Task: estimate the r²SCAN result for the LaGe/BP(001) interface.
Answer: interface energy 0.02 J/m²

Task: estimate the r²SCAN result for the HfNi2Ga/H-terminated diamond(111) interface.
Answer: interface energy 0.59 J/m²

Task: estimate the r²SCAN result for the Hf5Si3/GaN(10-10) interface.
Answer: interface energy 0.96 J/m²

Task: estimate the r²SCAN result for the Pd2Ge/diamond(111) interface.
Answer: interface energy 4.01 J/m²

Q: What does r²SCAN give for the RhIn/β-Ga2O3(001) interface?
A: The interface energy is 1.25 J/m².

Task: estimate the r²SCAN result for the CuGa2/AlN(000-1) interface.
Answer: interface energy 1.38 J/m²

Task: estimate the r²SCAN result for Nb3Pt on c-BN(001).
Answer: interface energy 2.95 J/m²

Q: What does r²SCAN give for the RhPb/GaN(0001) interface?
A: The interface energy is 1.07 J/m².